[r2SCAN ΔSCF on HSE06 geometries] epitaxial Al₀.₂₅Ga₀.₇₅N constrained to the in-plane lattice of its GaN(0001) substrate, N atom (bonded to 4 Ga at 1.94 to 1.96 Å; 3.2 Å from the defect's centre; 4.2 Å into the GaN from the interface at the Ga face (0001) of GaN) at an N vacancy (charge 0; spin moment 1 μB; 4.2 Å into the GaN from the interface at the Ga face (0001) of GaN) in a stack (remark: atoms' shifts narrowly missed their lab check; one small model of the interface; the alloy is an ordered stand-in; the mean of any spin-split line): N 1s BE shift (reference: mean line position inside defect-free GaN) = -0.12 eV
[DFT (r2SCAN)] near-interface Ga dangling bond backed by three N, SiO₂ on the polar faces of Al₀.₂₅Ga₀.₇₅N, 0.6 Å into the Al0.25Ga0.75N from interface 1, the metal face, (0001), of Al0.25Ga0.75N against SiO2, total charge 0, reaction: among the atoms of Ga• + HF, a step that breaks F-H and forms Al-F and O-H (remark: one path at one site in one model; a more direct path may be much lower; an end point may not be fully relaxed; a doubtful saddle; no saddle lies above both ends; more than one step, with one saddle converged; not checked against measurements): relative energy of the transition state (zero: separated neutral dangling bond and HF gas molecule) = -0.63 eV
[rev-vdW-DF2//r2SCAN+rVV10] (2×1) Si(100) with I on every dimer atom, one each, etch step (*Si)2(*SiI)SiI + Cl(g) → (*Si)2SiICl + *SiI• (Cl• breaking the Si-Si dimer bond), surface area of 1.18 nm² per cell (remark: not checked against measurements; includes the strain of a crowded layer; other bonds change too; the product isn't quite the equation's; without the halogen atom's spin-orbit coupling): best-site reaction energy, ΔEr, with the separated reactants as the zero of energy = -0.91 eV
[hybrid DFT (HSE06)] periclase (magnesium oxide), F_O-V_Mg associate, charge +2, spin 3/2, about C2v symmetry, nucleus: Mg with 6 O at 2.00 to 2.25 Å, 2.25 Å from the atom with the most spin, mean of 2 alike (remark: HSE06, which gave the structure, may spread the hole too far; the isotropic part lacks core polarization): isotropic part of the ²⁵Mg hyperfine tensor = 1.96 MHz, b(²⁵Mg) = (A∥ − a)/2 = -0.26 MHz
[RPBE on r2SCAN geometries] orthorhombic dinickel silicide (Ni₂Si) in Pnma, orthorhombic, Cr_Ni defect, most favorable crystallographically distinct site (remark: not checked against measurements): solution energy of Cr relative to bulk Cr and bulk Ni = 0.89 eV
[r2SCAN+rVV10//rev-vdW-DF2] H₂ adsorbed on Si-terminated IrSi(011) (axes b < a < c) with 8.9 Cl per nm² adsorbed beforehand, in-plane cell area 1.57 nm² (remark: the same calculation in rev-vdW-DF2 missed its lab check on clean surfaces): binding energy to the surface (negative if bound) = -0.26 eV
[r2SCAN+rVV10] adsorbate-free Ru(0001), band of the Si-F stretch of F bonded to Si (the higher in wavenumber of 2 such; one mode per cell) at the reacting site before the step F* + SiF3* → SiF4 (earlier: SiF4 dissociates at its bond to F), in-plane cell area of 1.0 nm²: average bond length for the stretching mode = 1.584 angstrom, longitudinal Cartesian force constant between the bonded atoms = 31.4 eV/Å²
[optB86b-vdW] heterobilayer with WS₂ on top of polar CuBiP₂S₆, 2×2-on-1×1 heterostructure, misfit strain in the polar layer, its Cu side in contact, its dipole directed toward WS₂ (remark: not checked against measurements; this method probably binds layers somewhat too strongly): interlayer binding energy Eb = 20.79 meV/Å^2
[PBEsol on r2SCAN geometries] cubic nickel disilicide (NiSi₂) in Fm3̄m, cubic, Os_Ni defect, chemical potentials bounded by the elemental phases or spontaneous vacancy formation, competing compounds not considered (remark: not checked against measurements): dissolution energy of Os from bulk Os (Ni-rich) = 0.02 eV, dissolution energy of Os from bulk Os (Si-rich) = -1.34 eV
[HISS] an In vacancy near the interface of Al2O3 on In0.5Ga0.5As(110), 7.0 Å into the In0.5Ga0.5As from interface 2, the lower (110) face of In0.5Ga0.5As against Al2O3, at a site bonded to 4 As (remark: one site in one model; a metastable level in HSE06; the same calculation in HSE06 missed its lab check): thermodynamic charge-state transition energy (0/-1) from the valence band top of In₀.₅Ga₀.₅As = 0.46 eV, thermodynamic charge-state transition energy (-1/-2) from the valence band top of In₀.₅Ga₀.₅As = 0.66 eV
[r2SCAN ΔSCF on r2SCAN+rVV10 geometries] Ge(100)-(2×1):H,OH with one of each on every dimer and all OH along the same edge of the row, F atom (in F5W; bonded to W) of the adsorbed product of the step O-H* + WF6 → O-WF5* + HF, θ = 0.78 nm⁻² (remark: not checked against measurements; the product may have lower forms; less sure, as electrons probably drifted into a level that the hole pulls down): F 1s binding energy shift relative to F bonded to W in gas-phase WF₆ = -3.86 eV, final-state effect on the F 1s core-electron binding energy shift from F bonded to W in gaseous WF₆ = -2.02 eV
[r2SCAN+rVV10] clean (110) surface of rutile-phase SnO₂ following HBr adsorption to a coverage of 0.8 molecules/nm², surface area of 1.29 nm² per cell (remark: sensitive to the slab's thickness): ΔE_vac vs. the unmodified surface (referenced to the potential deep in the slab) = -0.04 eV